First-principles data

A free-standing 2D crystal of Mo3NbV2S12 was studied in r2SCAN meta-GGA, where its formation energy from the elements equals -1.01 eV/atom.
BaLaCuBO5 [P4bm] was studied in SevenNet-l3i5 (machine-learned potential), where its formation energy from the elements equals -2.48 eV/atom.
Within WC, YInAl2O6 [Imm2] (remark: doubtful: it includes the strain energy of another functional's geometry) is found to have a formation energy from the elements of -2.83 eV/atom.
Experimentally, TaN (phase not stated) has a formation enthalpy of -58.2 kcal/mol (298 K). Within PET-MAD-S 1.6 (machine-learned potential), tantalum(III) nitride [P-62m] is found to have a formation energy from the elements of -1.30 eV/atom.
Within GGA-PBEsol, popovite (Cu5As2O10) is found to have a formation energy from the elements of -0.82 eV/atom.
Within PBE+D3(BJ), W2Ti2S5Te3 [Cm] is found to have a formation energy from the elements of -0.79 eV/atom.
As measured, Au2O3 (Fdd2) has a formation enthalpy of -13 kJ/mol. gold sesquioxide [Fdd2] was studied in SevenNet-0+D3(BJ) (machine-learned potential), where its formation energy from the elements equals -0.06 eV/atom.
Within r2SCAN meta-GGA, TaNb4N5 [P-6m2] is found to have a formation energy from the elements of -1.34 eV/atom.
Within rev-vdW-DF2, YSc4N5 [C2/m] (remark: doubtful: it includes the strain energy of another functional's geometry) is found to have a formation energy from the elements of -2.12 eV/atom.
Within GGA-PBEsol, FePtNi4 [P3m1] is found to have a formation energy from the elements of 0.05 eV/atom.
CaSiGe [R3m] was studied in PET-OMat-S (machine-learned potential), where its formation energy from the elements equals -0.42 eV/atom.
In the lab, Rb2O (Fm-3m) shows a formation enthalpy of -339 kJ/mol (298 K). rubidium(I) oxide [R-3m] was studied in GGA-PBE, where its formation energy from the elements equals -0.90 eV/atom.
Within SCAN, SiSn [Imm2] (remark: doubtful: it includes the strain energy of another functional's geometry) is found to have a formation energy from the elements of 0.20 eV/atom.
Fe2SnSi [P-6m2] was studied in PET-OMat-S (machine-learned potential), where its formation energy from the elements equals -0.11 eV/atom.
As measured, KHg2 (Imma) has a formation enthalpy of -20 kcal/mol (298 K). KHg2 [Imma] was studied in BLYP (remark: doubtful: it includes the strain energy of another functional's geometry), where its formation energy from the elements equals -0.18 eV/atom.
SiGe [Imm2] was studied in GGA-PBEsol, where its formation energy from the elements equals 0.02 eV/atom.